Computed values

Al₂GaInO₆ in Cm
functional: DFT (LDA)
harmonic average of the effective mass of holes over crystal directions: 3.120 m0

indium monoiodide(001) surface in Cmcm, 14.1 Å thick
functional: BLYP
electron affinity (EA): 3.3 eV

GaAlFeMnF₁₀ in Cm
functional: DFT-PBE
formation energy per atom: -2.6 eV/atom

CdBiS2Cl in Pnma, (001) surface, 6.3 Å film
functional: DFT (LDA)
electron affinity (EA): 4.6 eV

1T-NbS2 in P-3m1, sheet, 1 layer
functional: DFT-r2SCAN
WF: 5.4 eV

ordered Si₀.₅Ge₂.₅N₄ in Pm, neutral vacant N site (site 3 of 8), supercell of 28 atoms
functional: DFT-PBEsol
remark: doubtful
total magnetic moment per cell: 0.374 μ_B
max. atomic spin moment ms: 0.053 μ_B

chalcopyrite CuGaS2 in I-42d, neutral Cu interstitial, 32-atom cell, from the pure elements
functional: DFT-PBEsol
defect formation energy: 2.4 eV

PbB₂SnO₆ in R3̄, neutral vacant B site, 40-atom cell, chemical potentials of the pure elements
functional: SCAN
remark: doubtful: it includes the strain energy of another functional's geometry
defect formation energy: 10.8 eV

nickel monoaluminide, (112̄0) thin film, slab thickness ca. 8 Å, Miller indices {110} in the underlying cubic lattice, Ga substitution at the outermost Al positions
functional: DFT-PBE
mean NN distance: 2.459 Å
out-of-plane distance between the outermost atoms: 7.044 Å
distance from a substituent to the closest unsubstituted atom of the slab: 2.533 Å

manganese thiochromite in Fd3̄m, neutral vacant Cr site, 28-atom cell, chemical potentials of the pure elements
functional: PET-OMat-S (machine-learned potential)
defect formation energy: 2.7 eV

AlGa₅P₃As₃ in Pm, Bi at the As position (site 2 of 3), on 1 of 6 sublattice sites
functional: DFT (LDA)
remark: doubtful: it includes the strain energy of another functional's geometry
substitutional energy: 1.5 eV

perovskite potassium zinc trifluoride in Pm3̄m, neutral interstitial F, supercell of 35 atoms
functional: DFT-PBE
total magnetic moment per cell: 0.994 μ_B
max. atomic spin moment ms: 0.069 μ_B

L12 TiPd3 in Pm-3m, Hf substituting for Ti, 1 in 8
functional: DFT-PBEsol
lattice parameter a: 3.880 Å
mean distance between the dopant and its 12 nearest neighbours: 2.771 Å
lattice volume change on a per-atom basis: 0.870 %

Ga₅InTe₆ in Cm, 2D sheet, layer count 2
functional: r2SCAN+D3(BJ)
energy of cleavage: 0.3 J/m^2

KBBF (Be₂KBO₃F₂), neutral vacant B site, 36-atom cell, chemical potentials of the pure elements
functional: DFT-PBE
defect formation energy: 11.4 eV

AlVMnB₂ in C2/m
functional: TPSS
density of states within about 0.4 eV of the Fermi energy: 0.501 states/eV per atom

GaAlAs2 in Cm, (010) surface, 4.0 Å film
functional: DFT-PBEsol
E_vac − E_VBM: 5.5 eV

dinickel germanide(101̄0) surface in P6₃/mmc, 3.4 Å thick
functional: DFT-PBEsol
remark: doubtful
density of states within about 0.2 eV of the Fermi energy: 0.605 states/eV per atom

Mo₃WS₄Se₄ in Pm, neutral vacant S site (site 4 of 4), supercell of 24 atoms
functional: DFT-PBE
theoretical energy gap between occupied and unoccupied states: 0.021 eV

anti-NiAs-type niobium(III) nitride
functional: DFT-r2SCAN
density of states within about 0.4 eV of the Fermi energy: 0.192 states/eV per atom

Al₃SbAs₂ in Imm2
functional: revPBE+D3(BJ)
theoretical largest energy gap near the Fermi level: 1.153 eV
theoretical energy gap between occupied and unoccupied states: 1.153 eV

MoWSe₂S₂ in P3m1, Bi at the Se position (next to 3 W), on 1 of 8 sublattice sites
functional: DFT-PBEsol
remark: doubtful: it includes the strain energy of another functional's geometry
substitutional energy: 2.4 eV

ordered In₀.₅Ga₀.₅S in P6₃mc, 2D sheet, layer count 2
functional: DFT (LDA)
remark: doubtful
electron affinity (EA): 4.3 eV

Zn₂CdSe₃(101̄0) surface in P6₃mc, 10.6 Å thick
functional: DFT-PBEsol
theoretical minimum direct band gap: 1.317 eV